{"compound": "low-density amorphous InGaZnO4 (4.75 g/cm³)", "system": "O vacancy (charge +1; the missing O was bonded to 3 In; nearest metals In at 2.2 Å, In at 2.3 Å, In at 3.0 Å, Zn at 3.2 Å and In at 3.7 Å)", "method": "LAK on r2SCAN geometries", "remark": "not checked against measurements; a learned potential made the glass; this form is never the stable one in HSE06", "standard deviation of the whole ESR pattern from In, Ga and H hyperfine splittings [mT]": 244.0, "standard deviation of the whole ESR pattern from In, Ga and H hyperfine splittings (without the nucleus that adds most) [mT]": 154.0, "participation ratio of the spin (as a share of a cell of about 170 atoms)": 0.074}
{"compound": "[Co(C3H6NO2)(H2O)4]⁺ in aqueous solution", "system": "octahedral, quartet, ligand bound by 1 amine N and 1 carboxyl O; ligand, in any protonation state: β-alaninate", "method": "B3LYP-D4/C-PCM with no outer waters", "bond length from Co to the ligand's carboxyl O [Å]": 2.035, "bond length from Co to the ligand's amine N [Å]": 2.110, "shortest bond length from Co to water [Å]": 2.158, "longest bond length from Co to water [Å]": 2.174}
{"compound": "bare Si(100), with buckled dimers (p(2×2))", "system": "Si atom (bonded to 3 Cl and Si, and to Si of the surface) of intact adsorbed Si2Cl6, coverage 0.85 per nm²", "method": "r2SCAN on r2SCAN+rVV10 geometries", "remark": "at best metastable, as a reacted form is lower", "Bader charge of Si (ground state) [e]": 1.93, "Bader charge of Si (with the core hole, counting its charge) [e]": 0.84, "adsorbate's gain of Bader electrons with the core hole (which overstates the charge transfer)": 0.75}
{"compound": "amorphous indium gallium zinc oxide with an atomic ratio of In:Ga:Zn = 3:1:2", "system": "Ga atom (neighbours O at 1.85, 1.89, 1.92, 2.06 and 2.30 Å; nearest metal Zn at 3.05 Å; 2.83 Å from the defect) at interstitial H (charge +1; as a hydroxyl; nearest metals Zn at 2.5 Å, In at 2.7 Å, Ga at 2.8 Å, Ga at 3.0 Å and In at 3.1 Å)", "method": "DFT-r2SCAN", "remark": "not checked against measurements; a learned potential made the glass; the structure isn't a minimum in HSE06; without the cell's charged background, about 0.2 eV higher per unit of positive charge; with the core hole its sign may differ", "initial-state Ga 1s binding-energy shift (relative to its element's mean in the defect-free film) [eV]": 0.59, "initial-state Ga 1s binding-energy shift (relative to the same atom without the defect) [eV]": 0.40}
{"compound": "gallium(III) phosphide (GaP)", "system": "V_{Ga}-V_{P} associate, charge +2, spin 1, about Cs symmetry, nucleus: P with 4 Ga at 2.36 to 2.37 Å, 3.89 Å from the atom with the most spin, mean of 2 alike", "method": "DD-PBE0 on HSE06 geometries", "remark": "the isotropic part lacks core polarization", "isotropic ³¹P hyperfine coupling a [MHz]": 16.4, "axial ³¹P hyperfine coupling b (A∥ = a + 2b) [MHz]": 7.86}
{"compound": "tetragonal copper dialuminide (CuAl2)", "space_group": "I4/mcm", "system": "Cl_{i} center, P_HCl = P_H2 = 1 bar, solid solution only, compounds not considered", "method": "r2SCAN+rVV10 on rescaled r2SCAN geometries", "remark": "not checked against measurements", "log10 of the solubility in Cl atoms per host atom (100 °C)": -33.3, "log10 of the solubility in Cl atoms per host atom (400 °C)": -20.8, "log10 of the solubility in Cl atoms per host atom (800 °C)": -15.0}
{"compound": "B-doped wurtzite Al0.67Sc0.33N with B on 16.7% of cation sites", "system": "(0001) film, equibiaxial strain 0%, one SQS realization, cell contents Al24Sc16B8N48", "method": "r2SCAN+rVV10", "density [g/cm³]": 3.386, "effective polar phonon frequency (perpendicular to c) [cm-1]": 582, "effective polar phonon frequency (along c) [cm-1]": 434}
{"compound": "(101) face of alpha-cristobalite SiO2 carrying 4.9 hydroxyls per square nanometre as single silanols", "system": "C atom (in C8H12HfNO2; bonded to 3 H and N; one of 2 alike) of the adsorbed product of the step O-Hf(C5H5)(NMe2)2* + HCOOH → O-Hf(C5H5)(NMe2)(O2CH)* + HNMe2 (earlier: HfCp(NMe2)3 binds at O-H and loses NMe2 as HNMe2), areal coverage of 0.61 per square nanometer", "method": "r2SCAN+rVV10", "remark": "the product may have lower forms", "shortest bond length C-H [Å]": 1.09, "longest bond length C-H [Å]": 1.10, "bond length C-N [Å]": 1.44, "height above the adsorbate-free surface's top heavy atom [Å]": 2.5}
{"compound": "clean Si0.5Ge0.5(001) 2x1", "system": "reaction AsH3(g) → AsH2* + H* (dissociative adsorption) at the two atoms of one dimer (bare Si and bare Si), slab model with a 2.46 nm² lateral cell", "method": "transition-state theory on rev-vdW-DF2//r2SCAN+rVV10", "remark": "r2SCAN+rVV10 missed its lab check on barriers; one random arrangement of the alloy", "log10 of the rate constant of crossing the barrier in s⁻¹ (from the adsorbed state, 800 °C)": 9.5, "log10 of the rate constant of crossing the barrier in s⁻¹ (from the adsorbed state, 1000 °C)": 10.0}
{"compound": "amorphous In-Ga-Zn oxide (In:Ga:Zn = 1:1:2)", "system": "Zn atom (bonded to 4 O; 3.57 Å from the defect) at interstitial H (charge -1; as H on metal; nearest metals Zn at 1.5 Å, In at 2.0 Å, In at 3.3 Å, Zn at 3.6 Å and In at 3.7 Å)", "method": "DFT-r2SCAN", "remark": "not checked against measurements; a learned potential made the glass; usually not the lowest form at this charge; includes a lasting rearrangement of the glass; without the cell's charged background, about 0.2 eV higher per unit of positive charge; with the core hole its sign may differ", "initial-state Zn 1s binding-energy shift (relative to its element's mean in the defect-free film) [eV]": 0.20, "initial-state Zn 1s binding-energy shift (relative to the same atom without the defect) [eV]": 0.01}
{"compound": "beta-silicon nitride", "space_group": "P63/m", "system": "Pt_{i} center, charge -1, spin 1/2, about C3h symmetry, nucleus: N with 3 Si at 1.72 to 1.76 Å, 2.93 Å from the atom with the most spin, mean of 6 alike", "method": "DFT-HSE06", "remark": "this charge is never the stable one", "isotropic ¹⁴N hyperfine coupling a [MHz]": 6.24, "axial ¹⁴N hyperfine coupling b (A∥ = a + 2b) [MHz]": 1.52, "quadrupole coupling eQVzz/h of ¹⁴N [MHz]": -2.30, "field-gradient asymmetry η": 0.03, "net spin on the atom (in its Voronoi cell) [electrons]": 0.034, "net s spin on the atom (in its PAW sphere) [electrons]": 0.002}
{"compound": "monoclinic zirconium dioxide", "system": "Rh_{Zr} center", "method": "DD-RSH-CAM", "remark": "a further charge may be stable", "lowest stable charge [e]": -3}